rev-vdW-DF2 predicts that an ordered monolayer of the phosphonic acid C6H6F9O3P (R-PO(OH)2 → RPO3H* + ½ H2, R = 1H,1H,2H,2H-perfluorohexyl) on adsorbate-free Cu(111) surface (remark: not checked against measurements; a small difference, which magnifies errors) has a reaction energy ΔEr per molecule inserted into the monolayer (from 2.60 to 3.04 molecules/nm², negative if downhill) of -3.4 eV and a reaction energy ΔEr per molecule inserted into the monolayer (from 3.04 to 3.64 molecules/nm², negative if downhill) of -1.8 eV.
rev-vdW-DF2//r2SCAN+rVV10 gives an inhibitor layer of (diethylamino)trimethylsilane (bound by SiMe3(NEt2) + H* → SiC3H9* + C4H11N) on amorphous Al2O3 with 7.2 OH per nm² (1.11 nm² cell) (remark: r2SCAN+rVV10 missed its lab check on layers' densities and losses; one patch of a glass that a learned potential made; the slab has a lower form; this layer may not form) a reaction energy per newly adsorbed molecule as the surface density rises from 0 to 0.9 molecules/nm² of -1.04 eV, a reaction energy per newly adsorbed molecule as the surface density rises from 0.9 to 1.8 molecules/nm² of -1.05 eV, a reaction energy per newly adsorbed molecule as the surface density rises from 1.8 to 2.7 molecules/nm² of -0.89 eV and a reaction energy per newly adsorbed molecule as the surface density rises from 2.7 to 3.6 molecules/nm² of -0.20 eV.
r2SCAN+rVV10 on rev-vdW-DF2 geometries predicts that an ordered monolayer of the phosphonic acid C12H11O3P (R-PO(OH)2 → RPO3H* + H*, R = biphenyl-4-yl, H* on a surface anion) on clean monoclinic HfO2(001) (remark: not checked against measurements; a small difference, which magnifies errors; at one density or more, includes a rearrangement of the surface; at one density or more, protons moved, so the layer isn't quite the equation's product) has a reaction energy ΔEr per molecule inserted into the monolayer (from 2.53 to 3.79 molecules/nm², negative if downhill) of -3.9 eV.